When the O atom (of those within 4 Å) whose 1s level changes most at an O vacancy holding one H (charge +1) in a-InGaZnO$_{4}$ (cooling rate 3 K/ps) is calculated with LAK ΔSCF on r²SCAN geometries (remark: not checked against measurements; a learned potential made the glass; some sites include a lasting rearrangement of the glass), the 1σ of the O 1s CLS (N = 21 sites) is 0.49 eV.

When the O atom (of those within 4 Å) whose 1s level changes most at an O vacancy holding one H (charge +1) in amorphous indium gallium zinc oxide with an atomic ratio of In:Ga:Zn = 1:2:1 is calculated with HSE06 ΔSCF on r²SCAN geometries (remark: not checked against measurements; a learned potential made the glass; some sites include a lasting rearrangement of the glass), the 1σ of the O 1s CLS (N = 12 sites) is 0.36 eV.